Simulation summary

| formula | system | theory | remark | result |
|---|---|---|---|---|
| Au(001) on RuO2(101) (rutile structure) | - | r2SCAN+rVV10 | - | work of separation 1.25 J m-2; adhesion work (no more than twice the surface energy of the metal) 1.25 J m-2; equilibrium contact angle 96 °; interface spacing 1.94 Å |
| CoZr electrode on a-HfO2 | - | r2SCAN with HSE06 band edges | a learned potential made the glass; doubtful | hole Schottky barrier 4.421 eV |
| Sb2Te(0001) (P-3m1) on top of aluminum niobate (001) (C2/m) | - | r2SCAN+rVV10 with HSE06 band edges | this method failed a lab check: a barrier's change between two metals on one substrate | electron Schottky barrier 0.82 eV; hole Schottky barrier 4.30 eV |
| Nb3B2(100) (P4/mbm)/cesium bromide (110) (Pm-3m) junction | - | r2SCAN+rVV10 | this method failed a lab check: work of separation | work of separation 0.93 J m-2 |
| VNi2 in contact with silicon(100) | - | r2SCAN with HSE06 band edges | this method failed its lab check | electron Schottky barrier 0.53 eV; hole Schottky barrier 0.59 eV |
| Im-3m Nb(100) on P21/c TaON(11-1) | - | r2SCAN+rVV10 | this method failed a lab check: work of separation | work of separation 3.21 J m-2 |
| a-YO1.09N0.27 gate dielectric on 1L tungsten diselenide | - | r2SCAN with hybrid band edges | a learned potential made the glass; this method failed its lab check | conduction-band offset ΔEc (barrier for electrons) 2.386 eV; valence-band offset ΔEv (barrier for holes) -0.349 eV |
| aluminum nitride (11-20) (P63mc)/Ba4As2O(001) (I4/mmm) junction | - | r2SCAN+rVV10 | - | work of separation 0.95 J m-2; shortest distance across the interface 2.63 Å; interface dipole 0.88 eV |
| lanthanum zirconate (110) (Fd-3m)/RbDyO2(10-14) (R-3m) junction | - | r2SCAN+rVV10 | - | work of separation 1.09 J m-2; shortest distance across the interface 2.03 Å; interface dipole 0.71 eV |
| ruthenium dioxide (100) (P42/mnm)/SiGe(110) (F-43m) junction | - | r2SCAN+rVV10 | - | shortest distance across the interface 1.66 Å; interface dipole 0.72 eV |
| crystalline V3YN4 electrode on a-HfO2, interfacial oxygen 7 nm⁻² | - | r²SCAN | a learned potential made the glass; this method failed its lab check | effective work function of the metal on the dielectric 3.801 eV |
| Se in place of Si at the interface of C54-TiSi2(111) on Si(001) | 1.12×10¹⁴ per cm² | HSE06 | an idealized interface; the same calculation in r2SCAN failed its lab check | energy of the substitutional solute deep inside the Si region, relative to the primary interface site 2.08 eV; solute energy relative to the main interface site (Si site, third atomic layer on the Si side) 0.44 eV; E(Si site, 1st atomic layer of Si) − E(main interface site) 0.09 eV; ΔE(X_Si, layer 2 of C54-TiSi2), referenced to the main interface site 0.00 eV; energy difference between X_Si in bulk TiSi2 (C54) and the impurity at the main interface site (bulk minus interface) 0.71 eV |
| molybdenum sulfide selenide/WTeS van der Waals heterostructure | - | r2SCAN+rVV10 with HSE06 band edges | this method failed a lab check: barrier for holes | Ev(WTeS) - Ev(MoSeS) 0.253 eV |
| interface between ruthenium(0001) and SnO2-ended cubic perovskite-type barium stannate (001) | - | r2SCAN+rVV10 with HSE06 band edges | - | electron Schottky barrier -0.11 eV |
| 1L molybdenum diselenide/antimony(01-12) | - | r2SCAN+rVV10 with HSE06 band edges | this method failed a lab check: a barrier's change between two contacts, against spectra | electron Schottky barrier 0.533 eV; hole Schottky barrier 1.272 eV |
| SrAg5(11-21) (P6/mmm)/zirconium trisulfide (001) (P21/m) junction | - | r2SCAN+rVV10 | this method failed a lab check: work of separation | work of separation 1.05 J m-2 |